hybrid DFT (HSE06) gives wurtzite AlN with Hf on 12.5% of the cation sites and compensating vacancies on 4.17% of the cation sites (stress-free, one quasi-random Al40Hf6N48 cell, single domain) (remark: the same calculation in r2SCAN+rVV10 missed its lab check) a piezoelectric constant d33 of 13.4 pm/V, a piezoelectric constant d31 of -4.4 pm/V, a piezoelectric constant d15 of -2.3 pm/V and a piezoelectric constant d33,f of a clamped film (along c) of 9.52 pm/V.